Simulation summary

According to HSE, the strontium bismuth nitride Sr3BiN in Pm-3m has a net spin moment of 0.00 μ_B/atom.
According to r²SCAN, monoclinic aluminum orthoniobate has a calculated smallest direct gap of 4.27 eV.
At the r²SCAN level, MnCoGa in I4mm shows a hyperbolic bandwidth of 0.00 eV, a CIELAB chroma of 5, a lightness in CIE L*a*b* colour space of 73, an a* (+ red, − green) of -3, a CIELAB yellow-blue coordinate b* of -4 and a smallest principal plasma frequency ħω_p of 5.74 eV.
According to r²SCAN, the yttrium nickel selenide Y2Ni2Se in R-3m (remark: the magnetic order is undecided) has a net spin moment of 0.00 μ_B/atom.
At the r²SCAN level, the (100) surface of Sc5MgIn2 in Amm2 shows a specific surface energy of 1.13 J/m².
At the phonons alone in r2SCAN, at 300 K level, the zirconium aluminum oxide Zr3AlO in Cmcm shows an electron MFP at 300 K (r²SCAN, incl. SOC correction if any) of 4.5 nm and a ρph(300 K) from r2SCAN with any SOC correction of 38.37 μΩ·cm.
At the r2SCAN+rVV10 level, the titanium niobium carbide Ti3NbC4 in R-3m shows a net spin moment of 0.00 μ_B/atom.
At the r2SCAN+rVV10 level, BiGa2S4 in P4/nnc shows a maximum directional lattice thermal conductivity at 300 K from the Boltzmann transport equation with r2SCAN of 7.59 W/mK.